Computed values

Q: What does PBEsol give for CaLaPdZn in Amm2?
A: The electronic DOS in a window of about ±0.2 eV centered on the Fermi energy is 0.755 states/eV per atom, the Fermi-surface average of vF is 3.303 10⁵ m/s, the Voigt–Reuss–Hill shear modulus is 16.68 GPa, the VRH-averaged elastic modulus E is 45.18 GPa, the polarization-averaged intraband plasma energy is 3.203 eV and the directionally averaged resistivity–mean free path product is 18.28 10⁻¹⁶ Ω m².

Q: What does HSE06 give for NiAu in P4/nmm (remark: doubtful: the cell isn't fully relaxed)?
A: The magnetization M is 0.49 μB/atom.